the gas-phase ligand exchange Rh(acac)(cod) + SiH2Cl2 → Rh(cod)Cl + SiH2ClOC(CH3)(CHC(CH3)(O)) (acac: acetylacetonate, cod: 1,5-cyclooctadiene) was studied in ωB97M-V//ωB97X-D3(BJ), where its Eckart transmission coefficient for the highest-energy transition state at 100 °C equals 1, its Eckart transmission coefficient for the highest-energy transition state at 200 °C equals 1, its Eckart transmission coefficient for the highest-energy transition state at 300 °C equals 1 and its Eckart transmission coefficient for the highest-energy transition state at 400 °C equals 1.
Within RPBE//r2SCAN+rVV10, the reaction Hf* + 4 F* + 3 HNMe2(g) → Hf vacancy + HfF(NMe2)3(g) + 3 HF(g) at a top Hf atom (originally bonded to 5 F and 1 O) on amorphous HfO2 with 6.7 F per nm² (1.19 nm² cell) (remark: r2SCAN+rVV10 missed its lab check on which materials etch; one patch of a glass that a learned potential made; the surface is metastable, as it has a lower form) is found to have an overall reaction energy per removed atom of 5.28 eV.
Within LAK on r2SCAN geometries, an In atom (bonded to 5 O; 3.86 Å from the defect) at an O vacancy holding one H (charge +1; as H on metal; the missing O was bonded to 3 In and 1 Zn; nearest metals Zn at 1.8 Å, In at 2.2 Å, In at 2.3 Å, In at 2.5 Å and In at 3.6 Å) in amorphous phase of In-Ga-Zn-O with 5:1:3 cation stoichiometry (remark: such values missed their lab check, which had only other elements; a learned potential made the glass) is found to have a quadrupole coupling constant C_Q of ¹¹⁵In of 184 MHz.
a free-standing (011) film of 8 cation layers cut from polar orthorhombic (Pca21) ZrO2 (polar axis c, with 1 × (O replaced by N on the positive face and H⁺ added on the negative face) per 38 Å² cell) was studied in r2SCAN+rVV10 (remark: not checked against measurements; rough, as the bare film leaves this phase), where its energy change relative to the clean slab per surface charge pair added, with NH<sub>3</sub> uptake and H<sub>2</sub>O release (negative if favourable) equals 2.186 eV.
Within r2SCAN+rVV10, the reaction [C4H9S]* + WF6 → F* + [C4H9S]WF5 at a full inhibitor layer of butanethiol (bound by BuSH → C4H9S* + ½ H2; 5.6 per nm²) on clean TiN (100) facet (1.78 nm² periodic slab model) (remark: not checked against measurements; from a constrained structure, not a true saddle; the constraint may raise the top; the reference layer relaxed to a lower form; the top may be a constrained point on the way into the layer) is found to have an E<sub>TS</sub> relative to the separated reactants of 1.10 eV.
Platinum at an interstitial site in beta-Si<sub>3</sub>N<sub>4</sub> in P6<sub>3</sub>/m, no. 176 (charge -1, spin 1/2, about C3h symmetry, nucleus: Si with 4 N at 1.72 to 1.74 Å, 3.97 Å from the atom with the most spin, mean of 6 alike) was studied in HSE06 hybrid DFT (remark: this charge is never the stable one; the isotropic part lacks core polarization), where its ²⁹Si principal hyperfine coupling constant (smallest in magnitude) equals -0.34 MHz, its ²⁹Si principal hyperfine coupling constant (intermediate in magnitude) equals 0.47 MHz and its silicon-29 hyperfine interaction along the principal axis of strongest coupling equals 0.85 MHz.
an adsorbed NH<sub>3</sub> layer on Si-terminated h-MoSi<sub>2</sub>(10-11) (periodic surface cell of 1.07 square nanometres) was studied in RPBE//rev-vdW-DF2 (remark: not checked against measurements), where its mean adsorption energy per adsorbate at 0.9 per nm² (negative values mean binding) equals -0.49 eV.
Within r2SCAN-D4//ωB97X-D3(BJ), the SF<sub>5</sub>CF<sub>2</sub> + F⁺ + 2e⁻ channel in the electron ionization of gas-phase CF<sub>3</sub>SF<sub>5</sub> (parent molecule: trifluoromethylsulfur pentafluoride) (remark: not checked against measurements) is found to have a thermochemical onset at 0 K of 22.63 eV.